We ran r²SCAN on AlNbZr2 (Cmcm) and found that its fully quasi-harmonic mean linear thermal expansivity at T = 300 K computed with r2SCAN is 8.4 ×10⁻⁶ K⁻¹, its degree of cancellation of the positive thermal expansivity contribution by negative-γ phonon modes at T = 300 K (r2SCAN meta-GGA) is 0.00 % and its mean linear CTE (300–1000 K) mismatch with 8 × 10⁻⁶/K (r2SCAN) is 0.8 ×10⁻⁶ K⁻¹. When AsLaMnO6 (P312) is calculated with r²SCAN, the fully quasi-harmonic mean linear thermal expansivity at T = 300 K computed with r2SCAN is 3.9 ×10⁻⁶ K⁻¹, the degree of cancellation of the positive thermal expansivity contribution by negative-γ phonon modes at T = 300 K (r2SCAN meta-GGA) is 2 % and the ratio of lattice thermal conductivity to coefficient of linear thermal expansion at 300 K (r2SCAN) is 2.51 MW/m. We ran r²SCAN on MgAl2S4 (Imma) and found that its fully quasi-harmonic mean linear thermal expansivity at T = 300 K computed with r2SCAN is 6.5 ×10⁻⁶ K⁻¹ and its degree of cancellation of the positive thermal expansivity contribution by negative-γ phonon modes at T = 300 K (r2SCAN meta-GGA) is 12 %. We ran r²SCAN on LaScSe3 (Pnma) and found that its fully quasi-harmonic mean linear thermal expansivity at T = 300 K computed with r2SCAN is 12.1 ×10⁻⁶ K⁻¹ and its degree of cancellation of the positive thermal expansivity contribution by negative-γ phonon modes at T = 300 K (r2SCAN meta-GGA) is 1 %. When CuZr (P4/nmm) is calculated with r²SCAN, the fully quasi-harmonic mean linear thermal expansivity at T = 300 K computed with r2SCAN is 10.4 ×10⁻⁶ K⁻¹, the degree of cancellation of the positive thermal expansivity contribution by negative-γ phonon modes at T = 300 K (r2SCAN meta-GGA) is 0.00 % and the thermally induced film stress on silicon per unit temperature difference (from the r2SCAN expansion coefficient) is 1.40 MPa/K. In experiments on CuZr (amorphous), the linear thermal expansion coefficient is 8.2 10⁻⁶/K (298 K, thermoelastic internal friction peak). When tetragonal C2Y is calculated with r²SCAN, the fully quasi-harmonic mean linear thermal expansivity at T = 300 K computed with r2SCAN is 10.7 ×10⁻⁶ K⁻¹, the degree of cancellation of the positive thermal expansivity contribution by negative-γ phonon modes at T = 300 K (r2SCAN meta-GGA) is 0.00 % and the mean thermal pressure coefficient over 300–1000 K (r2SCAN) is 3.77 MPa/K. In experiments on it, the linear thermal expansion coefficient is 7 10⁻⁶/K (293 to 1273 K). When AlO4Ta (I41md) is calculated with r²SCAN, the fully quasi-harmonic mean linear thermal expansivity at T = 300 K computed with r2SCAN is 4.9 ×10⁻⁶ K⁻¹, the degree of cancellation of the positive thermal expansivity contribution by negative-γ phonon modes at T = 300 K (r2SCAN meta-GGA) is 2 % and the ratio of lattice thermal conductivity to coefficient of linear thermal expansion at 300 K (r2SCAN) is 2.25 MW/m. We ran r²SCAN on Al2Ta6O11 (P-3m1) and found that its fully quasi-harmonic mean linear thermal expansivity at T = 300 K computed with r2SCAN is 4.0 ×10⁻⁶ K⁻¹ and its degree of cancellation of the positive thermal expansivity contribution by negative-γ phonon modes at T = 300 K (r2SCAN meta-GGA) is 2 %.